compound  case  method  remark  result
a-InGaZnO4 (low density, 5.53 g/cc)  Zn atom (bonded to 3 O at 1.81 to 2.04 Å), undefected host, quenched structure no. 3  LAK on r2SCAN geometries  such values missed their lab check; a learned potential made the glass  quadrupole coupling C_Q of ⁶⁷Zn 53.7 MHz
gaseous Rh(NO)  name: nitrosylrhodium  ωB97M-V//ωB97X-D3(BJ)  -  change in the cation's energy on relaxing from the neutral's geometry -0.26 eV; change in the anion's energy on relaxing from the neutral's geometry -0.08 eV